Computed values

Within HSE06 on r2SCAN geometries, a Ga atom (bonded to 5 O at 1.82 to 2.21 Å) in amorphous form of Ga2O3 (pristine, quenched model 7) (remark: such values missed their lab check; a learned potential made the glass; the sign means little, as η is near 1) is found to have a ⁷¹Ga C_Q of 16.1 MHz.
Within LAK on r2SCAN geometries, a Ga atom (bonded to 5 O; to 4 O without the defect; 3.24 Å from the defect) at an O vacancy (charge +2; the missing O was bonded to 1 In and 2 Ga; nearest metals In at 2.4 Å, Ga at 2.5 Å, Ga at 2.6 Å, Ga at 2.8 Å and Ga at 3.2 Å) in amorphous ternary oxide containing indium and gallium in a mole ratio of 1 to 2 (remark: such values missed their lab check; a learned potential made the glass; includes a lasting rearrangement of the glass) is found to have a ⁷¹Ga C_Q of 22.9 MHz.